We ran GGA-PBE on an atomically thin sheet of ZrSnSe$_4$ (under an in-plane biaxial strain of +1.6%) and found that its E$_{vac}$ − E$_F$ is 5.89 eV.
When ReSSe in P6$_3$mc is calculated with LAK, the density of electronic states g(E) within roughly 0.2 eV on either side of the Fermi level is 0.680 states/eV per atom.
When Cs$_5$RbBr$_6$ in P2/m (uniaxially strained by -2.4% along [100], zero transverse strain) is calculated with GGA-PBE, the electron band mass is 0.32 m0.
When ZrNb$_5$N$_6$ in Cmmm (at 3 gigapascals) is calculated with GGA-PBE, the volume per atom is 10.9 Å³ per atom.
When Al5GaP6 in P31m (+1.6% biaxial strain in the (0001) plane) is calculated with LDA, the calculated minimum vertical band gap is 1.672 eV.
When L12 VPd$_3$ is calculated with MACE-MPA-0 (machine-learned potential), the lowest zone-center optical phonon frequency (negative if imaginary) is 119.7 1/cm.
We ran r²SCAN on HfNb$_2$CN$_2$ in P3m1 and found that its density of electronic states g(E) within roughly 0.2 eV on either side of the Fermi level is 0.394 states/eV per atom.
When NbRu$_2$Mo in P4mm is calculated with PET-OMat-S (machine-learned potential), the lowest zone-center optical phonon frequency (negative if imaginary) is 105.6 1/cm.
When zinc-blende SiGe is calculated with LDA, the volume per atom is 21.2 Å³ per atom.
When calcite-type NaNO$_3$ (at 6 gigapascals) is calculated with GGA-PBEsol (remark: doubtful), the m$_h$* (harmonic average over directions) is 6.289 m0.
We ran GGA-PBE on an atomically thin sheet of PbBi$_2$Se$_4$ (uniaxial strain of +3% in the sheet plane, transverse to the shortest primitive vector, no Poisson relaxation) and found that its IP is 5.96 eV.
When ScAlN$_2$ in R3m (keeping the GaAlN$_2$ lattice) is calculated with GGA-PBEsol (remark: without LO-TO splitting), the ω$_{max}$(Γ) is 809 1/cm.
We ran r²SCAN on cubic SrTiO3 in Pm-3m and found that its calculated density is 5.109 g/cc, its nearest-neighbor distance averaged over all atoms is 2.115 Å, its cell parameter a is 3.907 Å and its smallest separation between any titanium atom and another atom is 1.953 Å. In experiments on SrTiO3 (Pm-3m), the density is 5.13 g/cm³ (specific gravity) and a = 3.91 Å (single crystal, 298 K, (110)-oriented substrate, X-ray diffraction).
We ran LDA (VWN) on an atomically thin sheet of YCl$_3$ (under an in-plane biaxial strain of -1.5%) and found that its electron band mass is 1.90 m0.
When Hf3ZrO8 in P-42m (+2% biaxial strain in the (001) plane) is calculated with GGA-PBE, the volume per atom is 11.6 Å³ per atom.
We ran rev-vdW-DF2 on Tl2ClI in Amm2 and found that its enthalpy of formation is -0.95 eV/atom.